Computed values

AlSiCN (Pmn2₁, No. 31) | HSE06+D3 | magnetic moment 0.00 μB/atom